compound, method, remark, thermodynamic threshold (T = 0 K) [eV]
the gas-phase dissociative electron attachment e⁻ + SnMe3(vinyl) → SnMe3 + C2H3⁻, r2SCAN-D4//ωB97X-D3(BJ), not checked against measurements, 2.55